| formula | case | method | remark | result |
|---|---|---|---|---|
| a bilayer of GaSe-type Ga2SSe (S-Ga-Ga-Se from the bottom) on GaSe-type Ga2SSe (Se-Ga-Ga-S from the bottom) in AbbA BaaB stacking | sites lettered from the bottom, anions in capitals | rev-vdW-DF2 | not checked against measurements; sensitive to the choice of valence shells | interlayer separation measured between the facing planes of atoms 3.138 angstrom |
| AbbA BccB stacking of GaSe-type In2SSe (Se-In-In-S from the bottom) on GaSe-type In2SSe (S-In-In-Se from the bottom) | sites lettered from the bottom, anions in capitals | r²SCAN+rVV10 | not checked against measurements | interlayer separation measured between the facing planes of atoms 3.161 angstrom; electrostatic potential difference (vacuum above minus vacuum below) -6.3 mV; frequency of the shearing vibration between rigid layers 12.8 cm^-1; rigid-layer breathing mode frequency 23.9 cm^-1; site-averaged interlayer electrostatic potential difference φ_upper − φ_lower -6.3 mV; bottom-to-top interlayer electron transfer Δn 0.37 ×10¹² cm⁻² |
| AbA BcB-stacked Janus bilayer MoSSe (S-Mo-Se/Se-Mo-S) | under a vertical pressure of 2 GPa, sites lettered from the bottom, anions in capitals | rev-vdW-DF2 | not checked against measurements; sensitive to the choice of valence shells | interlayer separation measured between the facing planes of atoms 3.001 angstrom |